Calculated properties

Pd2La2O5 (space group No. 84), Mg replacing La, in the growth that favours it most by r2SCAN with HSE06 band edges (remark: further charges may be stable) => defect formation enthalpy with the Fermi energy at midgap 1.14 eV
Y2ScN3 (space group P-3m1), Mg on Y's site, in the growth that favours it most by r2SCAN with HSE06 band edges => defect formation enthalpy with the Fermi energy at midgap 1.23 eV
PrBO3 (space group No. 62), Pr vacancy defect, in the growth that favours it most by r2SCAN with HSE06 band edges (remark: further charges may be stable) => defect formation enthalpy with the Fermi energy at midgap 1.38 eV
Zn2Si2SbAs3 (space group C2), interstitial H, in the growth that favours it most by r2SCAN with HSE06 band edges => defect formation enthalpy with the Fermi energy at midgap 1.65 eV
α′-Ga2S3 (space group No. 9), S vacancy defect, site 4a at 0.2 0.09 0.63, in the growth that favours it most by r2SCAN with HSE06 band edges => defect formation enthalpy with the Fermi energy at midgap 0.72 eV
moskvinite-(Y) (YNa2KSi6O15), P replacing Si, site 8h at 0 0.15 0.72, in the growth that favours it most by r2SCAN with HSE06 band edges => defect formation enthalpy with the Fermi energy at midgap 0.43 eV
Ca2ScSbO6 (space group P21/c), Ca on Sc's site, in the growth that favours it most by r2SCAN with HSE06 band edges => defect formation enthalpy with the Fermi energy at midgap -0.22 eV
Al7Sr6O16F (space group No. 122), O vacancy defect, site 16e at 0.07 0.19 0.31, in the growth that favours it most by r2SCAN with HSE06 band edges (remark: further charges may be stable) => defect formation enthalpy with the Fermi energy at midgap -2.59 eV